With GGA-PBEsol, we obtain for orthorhombic CrCoO4 in Pnma, No. 62 ([001]–[100] shear strain: +4.5%) a mean NN distance of 1.706 Å, a minimum first-shell coordination distance d_min of Cr of 1.639 Å and a maximum distance from Cr to its first-shell neighbors of 1.729 Å. With GGA-PBEsol, we obtain for TiO2 in Fd-3m (+3% biaxial strain in the (001) plane) an E_strain of 8.321 meV atom⁻¹ and a ⟨σ_∥⟩ (tension positive) of 1.912 GPa. Calculations on tetragonal Cs2BrI in P4/mmm, No. 123 with LDA yield a calculated energy gap of 3.3 eV. Calculations on ilmenite MnCoO3 ((0001) plane strained biaxially by -1.6%) with GGA-PBEsol (remark: not the ground state) yield a calculated energy gap of 0.0 eV.